DFT results

trigonal Zr4AsSBr4 (P-3m1) was studied in r²SCAN, where its average plasma frequency parallel to the layers calculated with r2SCAN equals 4.89 eV.